Na2Pt2P2SO7 (Cm); r2SCAN (remark: doubtful: the cell and its end members may not have kept one structure); mixing energy relative to NaPtPS<sub>4</sub> and NaPtPO<sub>4</sub> in the I4/mcm structure: 16.93 meV/atom